Computed values

LDA run on RbMgIrCl6 in P312, neutral Mg interstitial, 27-atom cell, from the pure elements (remark: doubtful: it includes the strain energy of another functional's geometry) finished: formation energy = -0.84 eV
PET-OMat-S (machine-learned potential) run on Ag2HgSnS3Te in Cm, neutral Te monovacancy, pure-element reservoirs, 32-atom supercell finished: formation energy = 0.76 eV
MACE-MPA-0 (machine-learned potential) run on YGaAl6N8 in P-42m, neutral N vacancy (next to 3 Al and 1 Y), 32-atom cell, from the pure elements finished: formation energy = 4.08 eV
PBEsol run on TiMoAlC in P6_3mc, neutral Mo monovacancy, pure-element reservoirs, 32-atom supercell finished: formation energy = 3.72 eV
HSE06 run on ordered Sn0.125Ge0.625Si0.25 in Amm2, neutral Ge monovacancy (site 2 of 4), pure-element reservoirs, 32-atom supercell (remark: doubtful: it includes the strain energy of another functional's geometry) finished: formation energy = 3.18 eV
PBEsol run on Ir4Ga3Al in P4/mmm, neutral Al-on-Ga antisite (site 1 of 2), 32-atom cell, from the pure elements finished: formation energy = -0.97 eV
PET-OMat-S (machine-learned potential) run on Zr6PtIn in Pm-3, neutral Pt monovacancy, pure-element reservoirs, 32-atom supercell finished: formation energy = 4.41 eV
MACE-MPA-0 (machine-learned potential) run on Ti2Pd3Te8Se2 in P3m1, neutral Te monovacancy (site 8 of 8), pure-element reservoirs, 45-atom supercell (remark: doubtful: it includes the strain energy of another functional's geometry) finished: formation energy = 1.33 eV
PBEsol run on Ca3STe2 in P6_3/mmc, neutral S monovacancy, pure-element reservoirs, 36-atom supercell finished: formation energy = 4.78 eV
SevenNet-l3i5 (machine-learned potential) run on CsAgPbF6 in P312, neutral F vacancy, 27-atom cell, from the pure elements finished: formation energy = 2.55 eV
HSE06 run on Cs2PdH2 in I4/mmm, neutral H monovacancy, pure-element reservoirs, 25-atom supercell (remark: doubtful: it includes the strain energy of another functional's geometry) finished: formation energy = 1.46 eV
LDA run on AgAl5 in P3m1, neutral interstitial B, 48-atom simulation cell, Al-rich chemical potentials (remark: doubtful: it includes the strain energy of another functional's geometry) finished: formation energy = 0.89 eV
r2SCAN+rVV10 run on Ge4Sb2Te7 in R-3m, neutral Te vacancy (site 2 of 4), 52-atom cell, from the pure elements finished: formation energy = 1.63 eV
PBEsol run on Ca3Cu2Zn2Sb4 in P-3m1, neutral Zn-on-Sb antisite (4-fold site), pure-element reservoirs, 44-atom supercell finished: formation energy = 1.43 eV
LDA run on SbSI (antimony sulfide iodide) in C2/m, neutral interstitial He, pure-element reservoirs, 36-atom supercell (remark: doubtful: it includes the strain energy of another functional's geometry) finished: formation energy = 0.19 eV
HSE06+D3(BJ) run on HfSn4S6Se4 in P3m1, neutral S monovacancy (site 3 of 6), pure-element reservoirs, 45-atom supercell (remark: doubtful: it includes the strain energy of another functional's geometry) finished: formation energy = 1.98 eV